At the PBEsol0 level, willemite-II silicon nitride shows a calculated widest DOS gap near the Fermi level E_F of 6.193 eV and a calculated energy of the lowest unoccupied state relative to the highest occupied state of 6.193 eV. Measurements on Si3N4 (amorphous) find a band gap of 4.8 eV (photoelectron spectroscopy).
According to HSEsol, Va_Al[0] (site 2 of 2) in Al2B3N5 (Cm, no. 8) (calculated in a cell of 30 atoms) has a calculated widest DOS gap near the Fermi level E_F of 1.899 eV, a calculated energy of the lowest unoccupied state relative to the highest occupied state of 0.612 eV, a net μ_spin per cell of 3 μ_B and a maximum atom-resolved spin moment of 0.492 μ_B.
According to r2SCANh, GaAlB2N4 (P3m1, no. 156) has a calculated widest DOS gap near the Fermi level E_F of 4.793 eV and a calculated energy of the lowest unoccupied state relative to the highest occupied state of 4.793 eV.
According to PBE+D3(BJ), a neutral Se-on-S antisite (site 1 of 2) in W3MoS4Se4 (Pmm2) (24-atom cell) has a calculated widest DOS gap near the Fermi level E_F of 0.795 eV and a calculated energy of the lowest unoccupied state relative to the highest occupied state of 0.795 eV.
According to PBE, Va_N[0] (site 8 of 8) in indium gallium aluminum nitride (In2GaAl5N8) (P3m1, no. 156) (calculated in a cell of 48 atoms) (remark: doubtful: the moment doesn't fit the electron count, so bands are partly filled on this k-mesh) has a calculated widest DOS gap near the Fermi level E_F of 1.100 eV and a calculated energy of the lowest unoccupied state relative to the highest occupied state of 0.000 eV.
At the HSEsol level, Sr_La in LaLuO2S (P3m1, no. 156) (+1.5% biaxial strain in the (0001) plane (indexed on the ordered cell), 1 in 7) shows a calculated widest DOS gap near the Fermi level E_F of 3.141 eV, a calculated energy of the lowest unoccupied state relative to the highest occupied state of 0.000 eV, a net μ_spin per cell of 1 μ_B and a maximum atom-resolved spin moment of 0.228 μ_B.
According to PBEsol, cubic perovskite potassium magnesium fluoride has a calculated widest DOS gap near the Fermi level E_F of 6.778 eV and a calculated energy of the lowest unoccupied state relative to the highest occupied state of 6.778 eV.
According to PBEsol, Hf substituting for Nb in Li2NbBiO6 (R-3) (1 in 4) has a calculated widest DOS gap near the Fermi level E_F of 1.407 eV and a calculated energy of the lowest unoccupied state relative to the highest occupied state of 0.000 eV.